Calculated properties

Crystal	Symmetry	Case	Theory	Remark	Result
TiTa<sub>2</sub>C<sub>2</sub>	C2/c	F at an interstitial site	PBEsol	-	F binding energy (one added atom) 2.35 eV; lattice volume expansion due to a single fluorine interstitial 4.6 Å3; total magnetic moment of the cell with one extra F atom relative to the pristine cell 0.00 μB
Ca5Ni2Sb	I4/mcm	interstitial F	r2SCAN	-	F binding energy (one added atom) 6.13 eV; lattice volume expansion due to a single fluorine interstitial -5.7 Å3; total magnetic moment of the cell with one extra F atom relative to the pristine cell 0.10 μB
wurtzite cadmium telluride	P6<sub>3</sub>mc	F at an interstitial site	r2SCAN+rVV10	may include the filling of a band	F binding energy (one added atom) 1.87 eV
Ni<sub>5</sub>Ge<sub>3</sub>	C2/c	F at an interstitial site	r2SCAN	-	F binding energy (one added atom) 0.77 eV; lattice volume expansion due to a single fluorine interstitial 12.1 Å3; total magnetic moment of the cell with one extra F atom relative to the pristine cell 0.00 μB
Fe<sub>4</sub>Pt	I4/m	F at an interstitial site	r2SCAN	with a doubt in its output	F binding energy (one added atom) -0.19 eV
Zr<sub>3</sub>Ge	P4<sub>2</sub>/n	F at an interstitial site	r2SCAN	-	F binding energy (one added atom) 4.03 eV; lattice volume expansion due to a single fluorine interstitial 7.8 Å3; total magnetic moment of the cell with one extra F atom relative to the pristine cell 0.39 μB
Hf<sub>5</sub>N<sub>2</sub>	C2/c	F at an interstitial site	r2SCAN	-	F binding energy (one added atom) 3.46 eV; lattice volume expansion due to a single fluorine interstitial 3.2 Å3; total magnetic moment of the cell with one extra F atom relative to the pristine cell 0.00 μB
BaGdO<sub>3</sub>	R-3c	F at an interstitial site	r2SCAN	with one O atom pushed out of its site, with the framework broken	F binding energy (one added atom) 3.46 eV
MnNi<sub>5</sub>	Cmmm	F at an interstitial site	r2SCAN	-	F binding energy (one added atom) -0.65 eV; lattice volume expansion due to a single fluorine interstitial 15.8 Å3; total magnetic moment of the cell with one extra F atom relative to the pristine cell 1.3 μB
Re<sub>2</sub>RhPt<sub>8</sub>	C2/m	F at an interstitial site	r2SCAN	-	F binding energy (one added atom) -2.16 eV; lattice volume expansion due to a single fluorine interstitial 15.7 Å3; total magnetic moment of the cell with one extra F atom relative to the pristine cell 0.00 μB
Nb<sub>3</sub>Al<sub>2</sub>C	P4<sub>1</sub>32	F at an interstitial site	r2SCAN	-	F binding energy (one added atom) 1.10 eV; lattice volume expansion due to a single fluorine interstitial 8.9 Å3; total magnetic moment of the cell with one extra F atom relative to the pristine cell 0.00 μB
Hf<sub>5</sub>Zr<sub>2</sub>N<sub>2</sub>	C2/m	F at an interstitial site	r2SCAN	-	F binding energy (one added atom) 3.78 eV; lattice volume expansion due to a single fluorine interstitial 3.7 Å3; total magnetic moment of the cell with one extra F atom relative to the pristine cell 0.00 μB
HfZrO4	P21/c	interstitial F	SCAN	-	F binding energy (one added atom) -0.06 eV; lattice volume expansion due to a single fluorine interstitial 0.2 Å3; total magnetic moment of the cell with one extra F atom relative to the pristine cell 1 μB
Pd<sub>6</sub>Ag<sub>3</sub>Te	P2<sub>1</sub>/m	F at an interstitial site	r2SCAN	-	F binding energy (one added atom) 1.02 eV; lattice volume expansion due to a single fluorine interstitial 16.8 Å3; total magnetic moment of the cell with one extra F atom relative to the pristine cell 0.00 μB
Ni<sub>2</sub>Pd	I4/mmm	F at an interstitial site	r2SCAN	-	F binding energy (one added atom) 0.35 eV; lattice volume expansion due to a single fluorine interstitial 15.9 Å3; total magnetic moment of the cell with one extra F atom relative to the pristine cell 1.67 μB
Cu<sub>23</sub>Ag<sub>17</sub>	P1	F at an interstitial site	r2SCAN	-	F binding energy (one added atom) 1.70 eV; lattice volume expansion due to a single fluorine interstitial 14.1 Å3; total magnetic moment of the cell with one extra F atom relative to the pristine cell 0.00 μB